First-principles data

[SevenNet-0 (machine-learned potential)] SnZn2Ba (R-3m): K0 = 36 GPa
[rVV10] BiSb3Se6 (Pm): K0 = 37 GPa
[PET-OMAD-S (machine-learned potential)] Bi2Zn3Sr3AsH3 (R3): K0 = 44 GPa
[HSE06] ordered Cu4Sn0.5Si0.5 (P4/m): K0 = 124 GPa
[PET-OMat-S (machine-learned potential)] Cu2Rh (C2/m): K0 = 169 GPa
[PBEsol] Cu2LiKBr4 (I222): K0 = 12 GPa
[PET-OMat-S (machine-learned potential)] Zn2HgMgTe4 (Cm): K0 = 37 GPa
[MACE-MPA-0 (machine-learned potential)] ScMgNO (Pmma): K0 = 126 GPa
[PBEsol] W3As4 (I4/mmm): K0 = 159 GPa
[PBEsol] Zn3V (P6_3/mmc): K0 = 127 GPa
[PBEsol] Ca2CoNiIn4 (Amm2): K0 = 66 GPa
[MACE-MPA-0 (machine-learned potential)] Cd2Hg2STe3 (R3m): K0 = 35 GPa
[rVV10] NbSn2Te2 (I4/mmm): K0 = 42 GPa
[HSE06] InAlSe2 (I4/mcm): K0 = 31 GPa
[PBEsol] FeEuGe3 (I4mm): K0 = 98 GPa
[PBEsol] CuAuTiMg (F-43m): K0 = 123 GPa
[PET-OMat-S (machine-learned potential)] Cs6Au2IBr3 (C2): K0 = 9 GPa
[MACE-MPA-0 (machine-learned potential)] WHf3CN3 (Amm2): K0 = 278 GPa
[MACE-MPA-0 (machine-learned potential)] Sn2Cu4S2TeSe3 (P1): K0 = 50 GPa
[r2SCAN] TiTaW2 (F-43m): K0 = 232 GPa
[PBEsol] NiCoSc4Mg4 (Cmmm): K0 = 59 GPa
[rVV10] Sn3TeSe8 (R-3m): K0 = 30 GPa
[PBEsol] Ti6CO2 (P-31m): K0 = 200 GPa
[HISS] Rb2K2Cs4SeS3 (Fmm2): K0 = 16 GPa
[PET-OMat-S (machine-learned potential)] Fe4Nb (I4/mmm): K0 = 173 GPa
[SevenNet-l3i5 (machine-learned potential)] LuZnNO (Pmma): K0 = 123 GPa
[PBEsol] PtAl4 (I4/mmm): K0 = 111 GPa
[PET-OMat-S (machine-learned potential)] Hf4NbWAl6 (C2/m): K0 = 122 GPa
[PET-OMAD-S (machine-learned potential)] Ti2CO (R3m): K0 = 229 GPa
[PBEsol] In2Au3AgPd6 (Cm): K0 = 169 GPa
[SevenNet-l3i5+D3(BJ) (machine-learned potential)] RhNbSi (F-43m): K0 = 221 GPa
[PBEsol] Ru2LaGeP (I4mm): K0 = 139 GPa